Calculated properties

Co3PtGeSi3 [R3] (+2.4% biaxial strain parallel to (0001), zero out-of-plane strain) was studied in DFT-PBE, where its ⟨dNN⟩ equals 2.364 angstrom, its shortest Co–neighbor distance in the first coordination shell equals 2.337 angstrom and its maximum distance from Co to its first-shell neighbors equals 2.918 angstrom.

fluoroperovskite caesium calcium fluoride was studied in PBE+SOC, where its calculated minimum direct energy gap equals 7.017 eV.